Computed values

1. HfZr2Co6Sn3 (Immm): GGA-PBEsol lowest optical-branch frequency at the BZ center (negative for an imaginary mode) 100.1 1/cm
2. Au3Cu (Pm-3m): WC (remark: doubtful: the k-mesh, or the interpolation on it, may be too coarse) near-Fermi-level density of states (DOS, window half-width ≈ 0.2 eV) 0.327 states/eV per atom, average Fermi velocity 8.290 10⁵ m/s
3. PbZn3SeTe3 (Pmm2): HSE06 hybrid DFT E_form -0.52 eV/atom
4. PtZnAgSb (F-43m): SevenNet-0 (machine-learned potential) volume per atom 18.6 Å³/atom